Task: estimate the DFT-HSE06 result for Ir2CdGa (space group Fm-3m).
Answer: formation energy -0.16 eV per atom

Q: What does DFT-HSE06 give for HgBe3S3Se (space group Pmm2)?
A: The formation energy is -0.81 eV per atom.